Within r2SCAN, with independent particles, CaW2B6 (Immm) (gap: HSE06) is found to have a thickness for an optical density of 3 at 193 nm of 57 nm, a film's refractive index n at 193 nm of 2.19 and a film's extinction coefficient k at 193 nm of 1.84. Tl₂CuBr₄ (P4/mmm) (gap: HSE06) was studied in r2SCAN with the gap of HSE06, with independent particles, where its thickness for an optical density of 3 at 193 nm equals 73 nm, its film's refractive index n at 193 nm equals 2.33 and its film's extinction coefficient k at 193 nm equals 1.43. Within r2SCAN, with independent particles, ZrCu₄Ag (F4̄3m) (gap: HSE06) is found to have a thickness for an optical density of 3 at 193 nm of 57 nm, a film's refractive index n at 193 nm of 1.09 and a film's extinction coefficient k at 193 nm of 1.96. Within r2SCAN, with independent particles, BaMg₄Si₃ (P4/mmm) (gap: HSE06) is found to have a thickness for an optical density of 3 at 193 nm of 59 nm, a film's refractive index n at 193 nm of 0.66 and a film's extinction coefficient k at 193 nm of 1.96. Within r2SCAN, with independent particles, Sc₃PtCu₂ (P3̄m1) (gap: HSE06) is found to have a thickness for an optical density of 3 at 193 nm of 42 nm, a film's refractive index n at 193 nm of 1.75 and a film's extinction coefficient k at 193 nm of 2.54. Within r2SCAN, with independent particles, Y₃RuAl₃Si₂ (P6̄2m) (gap: HSE06) is found to have a thickness for an optical density of 3 at 193 nm of 48 nm, a film's refractive index n at 193 nm of 1.37 and a film's extinction coefficient k at 193 nm of 2.26. Sc₄SiTe₃ (P2/c) (gap: HSE06) was studied in r2SCAN, with independent particles, where its thickness for an optical density of 3 at 193 nm equals 59 nm, its film's refractive index n at 193 nm equals 1.85 and its film's extinction coefficient k at 193 nm equals 1.82. Within r2SCAN, with independent particles, Na₃Pd₂O₄ (Cmcm) (gap: own) is found to have a thickness for an optical density of 3 at 193 nm of 76 nm, a film's refractive index n at 193 nm of 1.58 and a film's extinction coefficient k at 193 nm of 1.42. Sc₂Os₅B₄ (Pbam) (gap: HSE06) was studied in r2SCAN, with independent particles, where its thickness for an optical density of 3 at 193 nm equals 41 nm, its film's refractive index n at 193 nm equals 2.16 and its film's extinction coefficient k at 193 nm equals 2.54. SrCu₄As₂ (R3̄m) (gap: HSE06) was studied in r2SCAN+rVV10, with independent particles, where its thickness for an optical density of 3 at 193 nm equals 53 nm, its film's refractive index n at 193 nm equals 1.96 and its film's extinction coefficient k at 193 nm equals 2.01. Within PBEsol, with independent particles, Cr2Ru (Fd-3m) (gap: HSE06) is found to have a thickness for an optical density of 3 at 193 nm of 41 nm, a film's refractive index n at 193 nm of 0.72 and a film's extinction coefficient k at 193 nm of 2.78. TiVN₂ (R3̄m) (gap: HSE06) was studied in PBEsol, with independent particles, where its thickness for an optical density of 3 at 193 nm equals 48 nm, its film's refractive index n at 193 nm equals 2.29 and its film's extinction coefficient k at 193 nm equals 2.16. Within r2SCAN, with independent particles, ZrGe₂ (Cmcm) (gap: HSE06) is found to have a thickness for an optical density of 3 at 193 nm of 38 nm, a film's refractive index n at 193 nm of 1.34 and a film's extinction coefficient k at 193 nm of 2.87. AlV₃O₉ (C2/c) (gap: HSE06) was studied in r2SCAN+rVV10 with the gap of HSE06, with independent particles, where its thickness for an optical density of 3 at 193 nm equals 92 nm, its film's refractive index n at 193 nm equals 1.81 and its film's extinction coefficient k at 193 nm equals 1.16. Within r2SCAN, with independent particles, ZrFe₆Ge₆ (P6/mmm) (gap: HSE06) is found to have a thickness for an optical density of 3 at 193 nm of 43 nm, a film's refractive index n at 193 nm of 1.74 and a film's extinction coefficient k at 193 nm of 2.49. CoAsS (Pmn2₁) (gap: HSE06) was studied in r2SCAN with the gap of HSE06, with independent particles, where its thickness for an optical density of 3 at 193 nm equals 40 nm, its film's refractive index n at 193 nm equals 1.74 and its film's extinction coefficient k at 193 nm equals 2.64. Within PBEsol, with independent particles, Y₅Se₇ (C2/m) (gap: HSE06) is found to have a thickness for an optical density of 3 at 193 nm of 51 nm, a film's refractive index n at 193 nm of 1.82 and a film's extinction coefficient k at 193 nm of 2.10. ScRu₂B₃ (Cmcm) (gap: HSE06) was studied in PBEsol, with independent particles, where its thickness for an optical density of 3 at 193 nm equals 54 nm, its film's refractive index n at 193 nm equals 1.92 and its film's extinction coefficient k at 193 nm equals 1.97. Within r2SCAN, with independent particles, YRh₃As₂ (C2/m) (gap: HSE06) is found to have a thickness for an optical density of 3 at 193 nm of 60 nm, a film's refractive index n at 193 nm of 1.92 and a film's extinction coefficient k at 193 nm of 1.76. CaNb₆Sn₆ (P6/mmm) (gap: HSE06) was studied in r2SCAN+rVV10, with independent particles, where its thickness for an optical density of 3 at 193 nm equals 42 nm, its film's refractive index n at 193 nm equals 1.42 and its film's extinction coefficient k at 193 nm equals 2.59. Co₂Ni₃ (I4/mmm) (gap: HSE06) was studied in PBEsol, with independent particles, where its thickness for an optical density of 3 at 193 nm equals 51 nm, its film's refractive index n at 193 nm equals 1.34 and its film's extinction coefficient k at 193 nm equals 2.13. Within r2SCAN, with independent particles, CaGdPd₂As₂ (Pmn2₁) (gap: HSE06) is found to have a thickness for an optical density of 3 at 193 nm of 64 nm, a film's refractive index n at 193 nm of 1.77 and a film's extinction coefficient k at 193 nm of 1.66. Within r2SCAN, with independent particles, L21 Co₂NbGa (gap: HSE06) is found to have a thickness for an optical density of 3 at 193 nm of 52 nm, a film's refractive index n at 193 nm of 1.51 and a film's extinction coefficient k at 193 nm of 2.10. Within PBEsol, with independent particles, Ho₂Re₂C₃ (C2/m) (gap: HSE06) is found to have a thickness for an optical density of 3 at 193 nm of 50 nm, a film's refractive index n at 193 nm of 1.88 and a film's extinction coefficient k at 193 nm of 2.14. AgRhTe₄ (P2₁/c) (gap: HSE06) was studied in r2SCAN, with independent particles, where its thickness for an optical density of 3 at 193 nm equals 55 nm, its film's refractive index n at 193 nm equals 1.56 and its film's extinction coefficient k at 193 nm equals 1.97. Within r2SCAN with the gap of HSE06, with independent particles, Ca₂PtIrO₆ (C2/m) (gap: HSE06) is found to have a thickness for an optical density of 3 at 193 nm of 94 nm, a film's refractive index n at 193 nm of 2.33 and a film's extinction coefficient k at 193 nm of 1.10. PrCoSb₂ (P4/nmm) (gap: HSE06) was studied in r2SCAN, with independent particles, where its thickness for an optical density of 3 at 193 nm equals 48 nm, its film's refractive index n at 193 nm equals 1.53 and its film's extinction coefficient k at 193 nm equals 2.28. AuCu3-type NpPd₃ (gap: HSE06) was studied in r2SCAN, with independent particles, where its thickness for an optical density of 3 at 193 nm equals 41 nm, its film's refractive index n at 193 nm equals 1.11 and its film's extinction coefficient k at 193 nm equals 2.67. Within PBEsol, with independent particles, Pr₅Os₂Ag (I4/mcm) (gap: HSE06) is found to have a thickness for an optical density of 3 at 193 nm of 54 nm, a film's refractive index n at 193 nm of 1.04 and a film's extinction coefficient k at 193 nm of 2.07. Within r2SCAN, with independent particles, Na₂Pd₃Sn₅ (Pnma) (gap: HSE06) is found to have a thickness for an optical density of 3 at 193 nm of 62 nm, a film's refractive index n at 193 nm of 1.06 and a film's extinction coefficient k at 193 nm of 1.82. SrIr2Si2 (I4/mmm) (gap: HSE06) was studied in r2SCAN, with independent particles, where its thickness for an optical density of 3 at 193 nm equals 66 nm, its film's refractive index n at 193 nm equals 2.06 and its film's extinction coefficient k at 193 nm equals 1.60. Ni₇Al (I4/mmm) (gap: HSE06) was studied in PBEsol, with independent particles, where its thickness for an optical density of 3 at 193 nm equals 56 nm, its film's refractive index n at 193 nm equals 1.35 and its film's extinction coefficient k at 193 nm equals 1.97.